Simulation summary

| formula | system | functional | remark | result |
|---|---|---|---|---|
| OH-terminated α-cristobalite SiO₂(101) bearing 4.9 single Si–OH groups per square nanometer | C atom (in a molecule with no bond to the surface; bonded to 2 H and 2 C; one of 2 alike) of intact adsorbed 3-hexyne, adsorption density 0.61 nm⁻² | HSE06 ΔSCF on r2SCAN+rVV10 geometries | its lab check passed, but had no case like this | E_B(C 1s) (adsorbate-free surface E_vac = 0, calibrated to one experimental line) 290.98 eV |
| adsorbate-free Ru(0001) | C atom (in C5H5; bonded to H and 2 C, and to Ru of the surface; one of 4 alike) of the adsorbed product of the step RuCp2 → Ru(C5H5)* + C5H5*, adsorption density 0.99 nm⁻² | RPBE ΔSCF on r2SCAN+rVV10 geometries | its lab check passed, but had no case like this; the product may have lower forms | C 1s binding energy (referenced to the Fermi level, calibrated to one measured line) 284.03 eV |